formula; symmetry; functional; result
AlMn6Ta5; #71; r²SCAN; "nearest-neighbour bond length d(Ta–Mn) 2.58 Å; nearest-neighbour bond length d(Mn–Al) 2.64 Å"
Pu2InBa3O9; #1; r²SCAN+U; "nearest-neighbour bond length d(Pu–O) 2.11 Å; nearest-neighbour bond length d(In–O) 2.14 Å; nearest-neighbour bond length d(Ba–O) 2.80 Å"